DFT (PBEsol) gives Ti2MoNi (Fm-3m) a theoretical electronic band gap of 0.0 eV.
mBEEF predicts that the neutral Ni vacancy in HfNiP (Pnma) (simulation box of 24 atoms) has a near-Fermi-level density of states (DOS, window half-width ≈ 0.4 eV) of 0.450 states/eV per atom.